Computed values

Formula; Case; Method; Remark; Result
a Ga dangling bond (backed by three N) near the interface of Al2O3 on Al0.25Ga0.75N(0001); 0.9 Å into the Al0.25Ga0.75N from interface 1, the Ga face, (0001), of Al0.25Ga0.75N against Al2O3, total charge 0, reaction: Ga-H + NH3 → Ga-NH2 + H2; HISS; "one path at one site in one model; an end point may not be fully relaxed; the path dips below its start; not checked against measurements"; energy of the initial state with respect to a lone neutral passivated site and a free NH3 molecule 1.37 eV
SiO2 on strained Si0.75Ge0.25(001), lattice-matched in-plane to Si; Si dangling bond (backed by two Si and one Ge, a centre of the Pb family) near the interface, 0.9 Å into the Si0.75Ge0.25 from interface 1, total charge 0, reaction: Si-H + NH3 → Si-NH2 + H2; HISS; "one path at one site in one model; not checked against measurements"; "energy of the initial state with respect to a lone neutral passivated site and a free NH3 molecule 0.12 eV; energy of the transition state with respect to a lone neutral passivated site and a free NH3 molecule 1.66 eV; final-state energy relative to the isolated neutral passivated site and gas-phase NH3 0.26 eV"
a Ge dangling bond (backed by two Ge and one O) near the interface of GeO2 on Ge(001); 0.9 Å into the Ge from interface 1, total charge 0, reaction: Ge-H + NH3 → Ge-NH2 + H2; HSE06; "one path at one site in one model; the bonds that change differ from those named; an end point may not be fully relaxed; may include a change elsewhere in the stack; the path dips below its start; not checked against measurements"; energy of the initial state with respect to a lone neutral passivated site and a free NH3 molecule 0.73 eV